Computed values

| compound | system | method | remark | result |
|---|---|---|---|---|
| Ge (Fd-3m) with Be on 0.781% of the Ge sites (3.4×10²⁰ cm⁻³) | periodic array of neutral dopants, at the undoped r2SCAN lattice, no spin-orbit coupling, conduction band edge taken at L | DFT (r2SCAN) | not checked against measurements | Fermi energy measured down from the top of the valence band in the dopant-free host with as many holes and a uniform neutralizing background 0.327 eV |
| 2H-MoTe2 (P63/mmc) with V on 2% of the Mo sites (2.6×10²⁰ cm⁻³) | bulk layered crystal, periodic array of neutral dopants, at the undoped r2SCAN+rVV10 lattice, no spin-orbit coupling | LAK on r2SCAN+rVV10 geometries | not checked against measurements | rigid-band Fermi energy measured downward from the valence band edge of the dopant-free host at matched hole density 0.081 eV; D(E_F) for rigid bands of the pure host at matched hole density 5.9e+21 per eV per cm³ |
| F-43m GaAs host with mercury incorporated at 1.56% of the gallium lattice positions (3.4×10²⁰ cm⁻³) | periodically doped with neutral impurities, r2SCAN cell parameters from before doping, excluding SOC | TASK on r2SCAN geometries | not checked against measurements | Fermi level position below the valence band maximum 0.138 eV; Fermi level position below the conduction band minimum 1.583 eV |
| Zn-doped γ-InSe (space group R3m), 2% Zn on the In sublattice, 3.4×10²⁰ cm⁻³ | bulk layered material, dopants in the neutral charge state, periodically repeated, on the site beside 3 Se and 1 In below the midplane of its layer (along z), pristine-host r2SCAN+rVV10 cell, 3m point symmetry, without SOC | TASK on r2SCAN+rVV10 geometries | not checked against measurements; another form is close in energy, and other methods may prefer it | Fermi energy measured down from the top of the valence band in the dopant-free host with as many holes and a uniform neutralizing background 0.248 eV |
| F-43m AlP host with magnesium incorporated at 3.12% of the aluminum lattice positions (7.6×10²⁰ cm⁻³) | periodically doped with neutral impurities, r2SCAN cell parameters from before doping, excluding SOC | DFT (r2SCAN) | not checked against measurements | Fermi energy measured down from the top of the valence band in the dopant-free host with as many holes and a uniform neutralizing background 0.129 eV |
| Tl-doped Si3Ge (P-4m2, 1.5×10²¹ cm⁻³, 12.5% of Ge sites substituted) | ordered alloy, neutral dopants in a periodic supercell, undoped r2SCAN lattice parameters, without SOC | HSE06 on r2SCAN geometries | not checked against measurements | Fermi energy measured down from the top of the valence band in the dopant-free host with as many holes and a uniform neutralizing background 0.434 eV |
| InSb (F-43m) with Sn on 3.12% of the Sb sites (4.5×10²⁰ cm⁻³) | periodic array of neutral dopants, at the undoped r2SCAN+rVV10 lattice, no spin-orbit coupling | DFT (r2SCAN) | not checked against measurements | Fermi energy measured down from the top of the valence band in the dopant-free host with as many holes and a uniform neutralizing background 0.199 eV |
| Si3Ge (P-4m2) with Tl on 1.04% of the Si sites (3.8×10²⁰ cm⁻³) | ordered alloy, periodic array of neutral dopants, site beside 2 Si and 2 Ge, at the undoped r2SCAN lattice, site symmetry mm2, no spin-orbit coupling | DFT (r2SCAN) | not checked against measurements; another form is close in energy, and other methods may prefer it | Fermi energy measured down from the top of the valence band in the dopant-free host with as many holes and a uniform neutralizing background 0.187 eV |
| F-43m InSb host with magnesium incorporated at 6.25% of the indium lattice positions (9.0×10²⁰ cm⁻³) | periodic dopant array, charge state q = 0, cell fixed to the undoped r2SCAN+rVV10 lattice, no SOC | DFT (r2SCAN) | not checked against measurements | rigid-band Fermi energy measured downward from the valence band edge of the dopant-free host at matched hole density 0.307 eV; D(E_F) for rigid bands of the pure host at matched hole density 4.8e+21 per eV per cm³ |
| GaAlAs2 (P-4m2) with a substitutional Si concentration of 3.4×10²⁰/cm³ (1.56% of As lattice sites) | ordered alloy, neutral dopants in a periodic supercell, undoped r2SCAN lattice parameters, without SOC | DFT (r2SCAN) | not checked against measurements | rigid-band Fermi energy measured downward from the valence band edge of the dopant-free host at matched hole density 0.122 eV; D(E_F) for rigid bands of the pure host at matched hole density 4.7e+21 per eV per cm³ |
| F-43m GaSb host with beryllium incorporated at 3.12% of the gallium lattice positions (5.5×10²⁰ cm⁻³) | periodic dopant array, charge state q = 0, cell fixed to the undoped r2SCAN+rVV10 lattice, no SOC | LAK on r2SCAN geometries | not checked against measurements | Fermi energy measured down from the top of the valence band in the dopant-free host with as many holes and a uniform neutralizing background 0.254 eV |
| F-43m SiGe host with vanadium incorporated at 3.12% of the silicon lattice positions (7.3×10²⁰ cm⁻³) | ordered alloy, neutral dopants in a periodic supercell, undoped r2SCAN lattice parameters, without SOC | HSE06 on r2SCAN geometries | not checked against measurements | Fermi level position below the valence band maximum 0.184 eV; Fermi level position below the conduction band minimum 1.342 eV |
| GaAlAs2 (P-4m2) with a substitutional Be concentration of 6.8×10²⁰/cm³ (6.25% of Al lattice sites) | ordered alloy, neutral dopants in a periodic supercell, undoped r2SCAN lattice parameters, without SOC | HSE06 on r2SCAN geometries | not checked against measurements | rigid-band Fermi energy measured downward from the valence band edge of the dopant-free host at matched hole density 0.188 eV; D(E_F) for rigid bands of the pure host at matched hole density 5.7e+21 per eV per cm³ |
| F-43m AlSb host with magnesium incorporated at 1.56% of the aluminum lattice positions (2.7×10²⁰ cm⁻³) | periodic dopant array, charge state q = 0, cell fixed to the undoped r2SCAN+rVV10 lattice, no SOC | LAK on r2SCAN geometries | not checked against measurements | Fermi energy measured down from the top of the valence band in the dopant-free host with as many holes and a uniform neutralizing background 0.115 eV |
| F-43m InSb host with carbon incorporated at 3.12% of the antimony lattice positions (4.5×10²⁰ cm⁻³) | periodic dopant array, charge state q = 0, cell fixed to the undoped r2SCAN+rVV10 lattice, no SOC | LAK on r2SCAN geometries | not checked against measurements | Fermi level position below the valence band maximum 0.178 eV; Fermi level position below the conduction band minimum 0.281 eV |
| SiGe (space group F-43m) doped with Be to 1.5×10²¹ cm⁻³ (6.25% substitution of Si) | ordered alloy, neutral dopants in a periodic supercell, undoped r2SCAN lattice parameters, without SOC | DFT (r2SCAN) | not checked against measurements | rigid-band Fermi energy measured downward from the valence band edge of the dopant-free host at matched hole density 0.673 eV; D(E_F) for rigid bands of the pure host at matched hole density 7.8e+21 per eV per cm³ |